{"compound": "hafnon (HfO4Si)", "system": "substitutional Bi impurity at the Hf site, charge -1, atom: Hf with 8 O at 2.09 to 2.36 Å, 3.6 Å from the defect", "method": "r2SCAN", "ground-state Bader charge of Hf [e]": 2.73, "Bader charge difference Δq of Hf (defective minus pristine crystal) [e]": -0.01}
{"compound": "HfO2 (amorphous, 6.7 surface OH per nm²)", "system": "surface Hf atom (bonded to 6 O, and to Cl of the adsorbate; 3.1 Å below the adsorbate-free surface's top heavy atom) beside intact adsorbed InCl3, coverage 0.84 per nm²", "method": "r2SCAN on r2SCAN+rVV10 geometries", "remark": "one small patch, and a learned potential made the glass", "Bader charge on Hf in the ground state [e]": 2.66, "Bader charge on core-ionised Hf, counting the hole's positive charge [e]": 2.79}
{"compound": "clean β-Si3N4(0001) surface", "system": "Hf atom (bonded to 4 N, and to 3 N of the surface) of intact adsorbed Hf(NEtMe)4, coverage 0.67 per nm²", "method": "r2SCAN on r2SCAN+rVV10 geometries", "remark": "the surface is metastable, as it has a lower form; partly dissociated, with a bond stretched by over 18%", "Bader charge on Hf in the ground state [e]": 2.45}
{"compound": "monoclinic Ga2O3", "system": "complex of a substitutional Hf impurity at the Ga site and a substitutional N impurity at the O site, charge 0, on the O site with 4 Ga at 1.87 to 2.07 Å and the Ga site with 6 O at 1.94 to 2.07 Å, atom: Hf with 5 O at 2.01 to 2.19 Å and 1 N at 2.10 Å, part of the defect", "method": "r2SCAN", "ground-state Bader charge of Hf [e]": 2.61}
{"compound": "bare Si0.5Ge0.5(100), with buckled dimers (p(2×2))", "system": "Hf atom (bonded to 4 N, and to 2 Ge of the surface) of intact adsorbed Hf(NMe2)4, coverage 0.82 per nm²", "method": "r2SCAN on r2SCAN+rVV10 geometries", "remark": "one random arrangement of the alloy; a bond of the surface opens; less sure, as electrons probably drifted into a level that the hole pulls down", "Bader charge on core-ionised Hf, counting the hole's positive charge [e]": 2.05, "gain in QTAIM electron population of the adsorbate due to the core hole (exaggerates the charge transfer)": 0.62}
{"compound": "N3Nb4", "space_group": "I4/mmm", "system": "Hf diffusing by the vacancy mechanism, on Nb's site, paired with a vacancy of Nb", "method": "r2SCAN", "QTAIM charge of Hf in the ground-state configuration [e]": 1.89, "Hf magnetic moment in the lowest-energy configuration [μ_B]": 0, "defect relaxation volume in the ground state [Å^3]": -1.3, "d_min(Hf-N) in the lowest-energy configuration [Å]": 2.19}
{"compound": "Hf substituting for Zr in amorphous Cu50Zr50", "system": "mean over sites", "method": "r2SCAN", "remark": "a learned potential made the glass", "QTAIM charge of Hf [e]": 0.94, "Bader volume of Hf [Å^3]": 17.7, "local moment on the Hf atom [μ_B]": 0, "nearest-neighbour distance from Hf [Å]": 2.71}